Computed values

Ge2Si2C (Imm2), at 12 GPa by OFR2 -> density of states within about 0.2 eV of the Fermi energy 0.092 states/eV per atom
IrScSi3 (I4mm), on the lattice of YIrSi3 by PBEsol+SOC -> density of states within about 0.2 eV of the Fermi energy 0.321 states/eV per atom